When cubic TiPtCu₄ [F4̄3m] is calculated with EAM (force field), the average volume per atom is 12.8 Å^3/atom.
We ran r²SCAN+D3(BJ) on monoclinic Ca₂CdIBr₅ [Cm] and found that its directional harmonic mean hole mass ⟨1/m_h*⟩⁻¹ is 0.798 m_0, its maximum zone-centre vibrational frequency of the computational cell is 237.4 cm⁻¹ and its excess enthalpy over a mechanical mixture of C2/m Ca₂CdI₆ and C2/m Ca₂CdBr₆ is -5.405 meV/atom.